DFT results

compound, space group, case, theory, remark, result
orthorhombic potassium calcium bromide (KCaBr3), "Cmcm, orthorhombic", biaxially strained by -1.5% in the (001) plane, PBEsol, -, lowest ω_opt(Γ) (< 0 if imaginary) 40.17 cm⁻¹
monoclinic HgAlSeBr, "Cm, monoclinic", -, MACE-MPA-0 (machine-learned potential), doubtful, compression modulus 17 GPa
AuBC4N4, P-43m, -, PBEsol, -, average electronic part of the relative permittivity 3.067; long-wavelength index of refraction (isotropic average) 1.751; birefringence Δn (n_e − n_o) 0.000
tetragonal Na2Bi2O2SSe, "P4mm, tetragonal", -, PBEsol, without LO-TO splitting, highest optical phonon frequency at Γ 435 cm⁻¹
CdHg2Se3, Cmc21, -, Stillinger-Weber (force field), -, VRH shear modulus G 22.48 GPa; polycrystalline Young's modulus (Hill) 58.98 GPa; Γ-point frequency of the computational cell's topmost phonon branch 240.4 cm⁻¹; Hill-averaged Poisson ratio 0.312; longitudinal acoustic velocity (polycrystalline average) 3.329 km/s; polycrystalline shear wave velocity 1.740 km/s
tetragonal Cd4SnS5, "I4/mmm, tetragonal", constrained to the Pb4SnS5 lattice, r²SCAN, -, mean nearest-neighbour distance 2.768 Å; average Cd-site bond length (6 nearest neighbors) 2.947 Å
Cu2GeS2Se, Imm2, -, r²SCAN, without LO-TO splitting, highest optical phonon frequency at Γ 386 cm⁻¹
orthorhombic Ta3NiPt, "Fmm2, orthorhombic", -, r²SCAN, -, mean density of states in a window of roughly ±0.4 eV centred on E_F 0.738 states/eV per atom; Γ-point frequency of the computational cell's topmost phonon branch 207.8 cm⁻¹; mixing energy relative to Ta3Ni2 and Ta3Pt2 in the I4/mmm structure -11.64 meV per atom
tetragonal NbCu3, "P4/mmm, tetragonal", -, LDA, -, mean atomic volume 13 Å^3/atom
rhombohedral SrTaN2, "R-3m, rhombohedral", -, HISS, -, mean density of states in a window of roughly ±0.2 eV centred on E_F 0.268 states/eV per atom; mean magnitude of the group velocity on the Fermi surface 7.007 10⁵ m/s
trigonal Ge2In2Te5, "P-3m1, trigonal", -, SOGGA, -, mean density of states in a window of roughly ±0.2 eV centred on E_F 0.240 states/eV per atom
triclinic ScAsS2, "P1, triclinic", -, r²SCAN, -, E_f -1.4 eV per atom
CaZrN2, R-3m, +1% biaxial strain in the (0001) plane, HSEsol, -, calculated lowest direct bandgap 2.091 eV
orthorhombic TiPt5, "Cmmm, orthorhombic", -, PBEsol, -, lowest ω_opt(Γ) (< 0 if imaginary) 97.12 cm⁻¹
cubic HgCd3Se4, "P-43m, cubic", -, PBEsol, without LO-TO splitting, highest optical phonon frequency at Γ 182 cm⁻¹
rhombohedral BaSrTe2O6, "R-3, rhombohedral", -, HSE06, -, Debye temperature derived from elastic moduli 256.5 K